DFT results

Task: estimate the hybrid DFT (HSE06) result for hexagonal intermetallic AgLuZn [P-62m] (remark: doubtful).
Answer: DOS within ~0.2 eV of E_F 0.479 states/eV per atom

Q: What does DFT (PBEsol) give for tetragonal intermetallic HfPd5Zn [P4/mmm]?
A: The DOS within ~0.2 eV of E_F is 0.543 states/eV per atom, the modulus of rigidity (Hill average) is 61.83 GPa, the VRH-averaged elastic modulus E is 164.8 GPa, the C11 is 233.3 GPa, the C12 is 121.8 GPa and the C13 is 141.6 GPa.

Q: What does DFT (PBEsol) give for trigonal intermetallic TiNbNi2Zn2 [P-3m1] (under uniaxial strain of +1% in the [1-100] direction)?
A: The DOS within ~0.2 eV of E_F is 0.433 states/eV per atom, the elastic strain energy is 0.942 meV atom⁻¹ and the stress along the uniaxial loading direction (positive for tension) is 2.352 GPa.

Task: estimate the vdW-DF-C09 result for Sn3Ge5 [P-4m2].
Answer: DOS within ~0.2 eV of E_F 0.053 states/eV per atom

Task: estimate the SOGGA11 result for tetragonal MgSe2 (magnesium selenide) [I4/mcm].
Answer: DOS within ~0.2 eV of E_F 0.205 states/eV per atom

Task: estimate the rVV10 result for trigonal ZnP2 (zinc phosphide) [P-3m1].
Answer: DOS within ~0.2 eV of E_F 0.300 states/eV per atom and average v_F 8.677 10⁵ m/s

Q: What does HISS give for tetragonal intermetallic LaSc2Ga3 [P4/mmm] (+1.6% biaxial strain parallel to (001), zero out-of-plane strain)?
A: The DOS within ~0.2 eV of E_F is 0.378 states/eV per atom, the elastic strain energy is 5.535 meV atom⁻¹ and the mean in-plane stress σ_∥ (positive = tensile) is 2.453 GPa.

Task: estimate the LDA (VWN) result for tetragonal CaLa2InN (calcium lanthanum indium nitride) [P4/mmm].
Answer: DOS within ~0.2 eV of E_F 0.511 states/eV per atom

Task: estimate the HSE03 result for tetragonal intermetallic AgPtPd2 [P4/mmm] (fixed MgPtPd2 cell) (remark: doubtful).
Answer: DOS within ~0.2 eV of E_F 0.730 states/eV per atom and average v_F 3.892 10⁵ m/s

Task: estimate the DFT (r2SCAN) result for TaPt5 [Cmmm] (at 2 GPa).
Answer: DOS within ~0.2 eV of E_F 0.692 states/eV per atom

Q: What does mBEEF give for Zr2VN [Immm]?
A: The DOS within ~0.2 eV of E_F is 0.904 states/eV per atom and the average v_F is 2.339 10⁵ m/s.

Q: What does AM05 give for La2FeZnO6 [R-3] (at 5 GPa)?
A: The DOS within ~0.2 eV of E_F is 0.576 states/eV per atom, the spin polarisation near the Fermi level is -99.98 % and the max. atomic spin moment m_s is 1.691 Bohr magnetons.

Q: What does r2SCAN+SOC give for trigonal Mo3TiC2P2 [P3m1]?
A: The DOS within ~0.2 eV of E_F is 0.480 states/eV per atom.

Q: What does hybrid DFT (HSE06) give for tetragonal intermetallic MnCo5Ni2 [I4/mmm]?
A: The DOS within ~0.2 eV of E_F is 0.263 states/eV per atom, the spin polarisation near the Fermi level is -8.84 % and the max. atomic spin moment m_s is 3.848 Bohr magnetons.

Q: What does DFT (r2SCAN) give for monoclinic SnHgAu2SeTe3 [Cm] (remark: doubtful: this method may have relaxed the cell to another structure than the given one)?
A: The DOS within ~0.2 eV of E_F is 0.043 states/eV per atom.

Q: What does optB86b-vdW give for tetragonal SrLa2AlC (strontium lanthanum aluminum carbide) [P4/mmm] (fixed SrLa2AlO cell)?
A: The DOS within ~0.2 eV of E_F is 0.991 states/eV per atom.

Task: estimate the MS-PBEl result for MgYSc2O [P4/mmm].
Answer: DOS within ~0.2 eV of E_F 0.602 states/eV per atom

Task: estimate the DFT (r2SCAN) result for ZrRuGa [P-62m].
Answer: DOS within ~0.2 eV of E_F 0.272 states/eV per atom

Task: estimate the DFT (r2SCAN) result for LaCuN [P4/nmm].
Answer: DOS within ~0.2 eV of E_F 0.327 states/eV per atom, Drude plasma energy ħω_p averaged over directions 3.772 eV, Drude plasma frequency for light polarized in the basal plane 2.981 eV, free-carrier plasma energy in the c direction 4.990 eV, ⟨ρλ⟩ (orientational average) 20.14 10⁻¹⁶ Ω m² and in-plane ρ_0 × λ (⊥ c) 33.96 10⁻¹⁶ Ω m²

Q: What does DFT (r2SCAN) give for Lu2InSe [R-3m] (on the lattice of Sc2InSe)?
A: The DOS within ~0.2 eV of E_F is 0.389 states/eV per atom, the average v_F is 5.846 10⁵ m/s, the Drude plasma energy ħω_p averaged over directions is 4.305 eV, the Drude plasma frequency for light polarized in the basal plane is 4.370 eV, the free-carrier plasma energy in the c direction is 4.171 eV and the ⟨ρλ⟩ (orientational average) is 17.09 10⁻¹⁶ Ω m².

Q: What does DFT (PBEsol) give for orthorhombic intermetallic Zr4LiCu [Cmmm]?
A: The DOS within ~0.2 eV of E_F is 0.618 states/eV per atom.

Q: What does hybrid DFT (HSE06) give for tetragonal intermetallic MgZrCd [P4/nmm]?
A: The DOS within ~0.2 eV of E_F is 0.505 states/eV per atom.

Task: estimate the hybrid DFT (HSE06) result for tetragonal MgZr2Ge (magnesium zirconium germanide) [P4/mmm].
Answer: DOS within ~0.2 eV of E_F 0.652 states/eV per atom, average v_F 4.343 10⁵ m/s, modulus of rigidity (Hill average) 48.50 GPa, VRH-averaged elastic modulus E 124.9 GPa, C11 139.1 GPa and C12 77.58 GPa

Task: estimate the HSE12s result for AlB2-type Ga2Ba [P6/mmm].
Answer: DOS within ~0.2 eV of E_F 0.501 states/eV per atom and average v_F 3.668 10⁵ m/s